Computed values

When monoclinic lanthanum bismuth selenide (La6Bi5Se) (C2/m, monoclinic) is calculated with r2SCAN+rVV10, the ρλ product along the least favorable axis is 50.0 ×10⁻¹⁶ Ω m².
When tetragonal Y-Pd-Ag compound Y4PdAg3 (P4/mmm, tetragonal) is calculated with DFT-r2SCAN, the ρλ product along the least favorable axis is 13.5 ×10⁻¹⁶ Ω m².
When hexagonal Mg-Ir-Pd-Ga compound Mg3IrPd2Ga3 (P-62m, hexagonal) is calculated with DFT-r2SCAN, the ρλ product along the least favorable axis is 17.5 ×10⁻¹⁶ Ω m².
We ran DFT-r2SCAN on Mg8Rh2Cu (C2/m) and found that its ρλ product along the least favorable axis is 16.2 ×10⁻¹⁶ Ω m².
When Sr4Tl3Pb (I4/mmm) is calculated with DFT-r2SCAN, the ρλ product along the least favorable axis is 29.9 ×10⁻¹⁶ Ω m².
We ran DFT-r2SCAN on hexagonal Ti-Au-Al compound Ti2AuAl3 (P63/mmc, hexagonal) and found that its ρλ product along the least favorable axis is 29.3 ×10⁻¹⁶ Ω m² and its current spin polarization is -32 %.
We ran DFT-r2SCAN on monoclinic Pd-Au-In compound Pd6AuIn2 (C2/m, monoclinic) and found that its ρλ product along the least favorable axis is 11.8 ×10⁻¹⁶ Ω m².
When Ca3Si2N2 (P21/m) is calculated with DFT-r2SCAN, the ρλ product along the least favorable axis is 796 ×10⁻¹⁶ Ω m².